## Hg2Tl4ClF3 in C222, No. 21
GW (G0W0@r²SCAN) results
theoretical band gap: 2.9 eV

## HfNbSn in I4/mmm, No. 139
HSE06 results
theoretical band gap: 0.0 eV